Computed values

At the BEEF-vdW level, orthorhombic Na3 Se4 V1 (space group Imm2) (at the lattice parameters of Ag3VSe4) shows a largest single-site spin moment (m_max) of 0.151 μB.
At the r2SCAN level, ilmenite-type nickel titanium oxide shows a largest single-site spin moment (m_max) of 1.643 μB. When NiTiO3 (R-3) is measured, the ordered moment is 2.2 μB (trigonal, for Ni, 4.2 K).
At the r2SCAN+rVV10 level, rhombohedral Fe1 Hf1 Li1 O6 Sn1 (space group R3) (remark: not the ground state) shows a largest single-site spin moment (m_max) of 4.063 μB.
At the Hartree-Fock level, tetragonal Ni1 Sn1 Te4 Tl2 (space group I-42m) shows a largest single-site spin moment (m_max) of 1.889 μB.